Calculated properties

HSE06 ΔSCF on r²SCAN+rVV10 geometries predicts that a C atom (in C4F6; bonded to 2 F and C, and to C of the surface) of reacted hexafluorobutadiene (turned into C5H3F6 (with CH3 from the slab, on Si)) on α-cristobalite SiO2(101) with 4.9 Si-CH3 per nm² (coverage 0.61 per nm²) (remark: its lab check passed, but had no case like this; other products may be lower) has a C 1s core-electron binding energy (CEBE) from the adsorbate-free substrate's vacuum level on a scale anchored to one measured line of 294.96 eV.